Computed values

| formula | system | method | remark | highest occupied level with respect to that of the wurtzite film, using the anions for alignment [eV] | conduction-band minimum (CBM) position vs. that of the WZ film, with energies lined up at the anions [eV] |
|---|---|---|---|---|---|
| Al0.75Sc0.25N in the flat-layer P6_3/mmc-type hexagonal structure (planarity imposed), cation sites 6.25% occupied by Si and 2.08% vacant for charge neutrality | Al32Sc12Si3N48 SQS supercell, one configuration, coherent with wurtzite (0001) at +3% biaxial strain | HSE06 on r2SCAN+rVV10 geometries | not checked against measurements | 0.64 | -0.17 |